Simulation summary

We ran MS2 on TiCoNi2Al2 in Amm2 (at 4 GPa) and found that its density of states within about 0.2 eV of the Fermi level is 0.586 states/eV per atom.